First-principles data

With MACE-MPA-0 (machine-learned potential), we obtain for Mo4InB2P in P-6m2, no. 187 a heat of formation of -0.28 eV per atom.
With mBEEF, we obtain for Na3BiS4 in I-42m a calculated band gap Eg of 1.63 eV.